Calculations on Ag substituting for Rh in Ir4Rh [C2/m] (1 in 6) with r2SCAN meta-GGA yield a substitution energy of 1.6 eV. With SevenNet-l3i5 (machine-learned potential), we obtain for the (0001) face of Rh₂NiAl₄ intermetallic [R3̄m, No. 166] (20.0 Å film) a surface energy of 1.2 J/m². With vdW-DF2, we obtain for the (110) surface of Ti5Pd3 [P4/mmm] (4.1 Å film) (remark: doubtful: it includes the strain energy of another functional's geometry) a surface energy of 1.7 J/m². With r2SCAN meta-GGA, we obtain for Al substituting for Ni (next to 1 Co, 1 Ge, 7 Ni and 4 Si) in CoNi7Si2Ge2 [Pm] (1 in 14) a density of states within about 0.4 eV of the Fermi level of 0.445 states/eV per atom. With rVV10, we obtain for the (110) surface of AgAuSn [F-43m] (11.3 Å film) (remark: doubtful: it includes the strain energy of another functional's geometry) a surface energy of 0.8 J/m². Calculations on the (110) surface of ScPt2In [Fm-3m] (11.5 Å film) with r2SCAN meta-GGA (remark: doubtful) yield a density of states within about 0.2 eV of the Fermi level of 0.434 states/eV per atom. Calculations on Hg₂As₃Br [C2/c, No. 15] with r2SCAN meta-GGA yield an energy of formation of -0.2 eV per atom. With DFT (PBEsol), we obtain for a thin film exposing the (112̄0) face of Ge₃C (about 7 Å thick ({110} on the underlying cubic axes), with Si for the outermost Ge) a calculated band gap of 0.0 eV.